Simulation summary

r2SCAN predicts that a H interstitial (Hᵢ) in zinc-blende ZnSe (net spin 0 μB at charge +1 and 1 μB at charge 0) (remark: a lower electronic state was found; one charge is never the lowest (negative U); such values missed their lab check) has a relaxation energy (charge +1, from the geometry of charge 0) of 2.42 eV.

HSE06 on r²SCAN+rVV10 geometries predicts that a CuInP₂S₆-type CuLaP₂S₆ monolayer (uniform polarization reversal at fixed lattice) (remark: not checked against measurements; not at this method's own saddle) has a switching barrier of 269.02 meV per 10-atom cell.